Simulation summary

We ran rVV10 on a (110) slab of Sr-Ca-Au-Ag compound SrCaAuAg (F-43m, cubic) (10.5 Å film) and found that its workfunction is 2.90 eV. We ran PET-MAD-S 1.6 (machine-learned potential) on a molybdenum-on-niobium substitution in NbAsTe (C2/m, monoclinic) (1 in 10) and found that its ΔE_sub is 1.45 eV. We ran GGA-PBEsol on a (111) slab of cesium bismuth fluoride Cs2BiF6 (Fm-3m, cubic) (10.7 Å film) and found that its workfunction is 5.61 eV. When a (11-20) slab of Al3B2As5 (R3m, rhombohedral) (5.6 Å film) is calculated with GGA-PBEsol (remark: doubtful: the cell isn't fully relaxed), the E_surf is 0.58 J m⁻². When a neutral sulfur vacancy defect (site 4 of 6) in Zn7S6Se (R3m, rhombohedral) (42-atom cell) is calculated with GGA-PBEsol, the calculated maximum bandgap in the neighbourhood of the Fermi energy is 1.521 eV and the calculated E_gap (HOMO-LUMO) is 1.521 eV. We ran r2SCAN meta-GGA on a (11-20) slab of Ru-Co-Ni compound RuCo2Ni (P-6m2, hexagonal) (3.8 Å film) and found that its net magnetic moment μ is 1.62 Bohr magnetons per atom. We ran PET-OMAD-S (machine-learned potential) on a neutral vanadium-on-germanium antisite in vanadium iridium germanide V6IrGe (Pm-3, cubic) (32-atom cell, from the pure elements) and found that its energy of formation is 1.15 eV. We ran HSE06 hybrid DFT on a neutral Cu-on-P antisite (site 1 of 3) in Sr2AgCu3P4 (P-4m2) (30-atom cell, from the pure elements) (remark: doubtful: it includes the strain energy of another functional's geometry) and found that its energy of formation is -0.01 eV. We ran r2SCAN meta-GGA on the (101) surface of La5Zn4Al (P4/mmm) (10.9 Å film) and found that its mean nearest-neighbour distance is 3.151 angstrom, its vertical distance between the film's topmost and bottommost nuclei is 9.885 angstrom and its closest atom–atom distance is 2.989 angstrom. We ran r2SCAN meta-GGA on the cesium mercury thallium chloride CsHgTlCl6 (P312, trigonal) and found that its lattice parameter along the a axis is 6.873 angstrom and its cell length c is 7.799 angstrom. We ran HSE06 hybrid DFT on a (110) film of MgCo3Al2 (about 8 Å thick, with Tl for the outermost Al) (remark: doubtful) and found that its workfunction is 4.04 eV. When the (010) surface of Sc2Pt2Ga3Al (Cm) (4.2 Å film) is calculated with r2SCAN+SOC (remark: doubtful: it includes the strain energy of another functional's geometry), the E_surf is 1.62 J m⁻².